According to PBEsol, GePt8Si3 (Pm) has a mean distance between the platinum site and the 13 closest atoms of 2.859 Å. According to PBEsol, CoGe2Pt (P2_1) has a mean distance between the platinum site and the 13 closest atoms of 2.828 Å.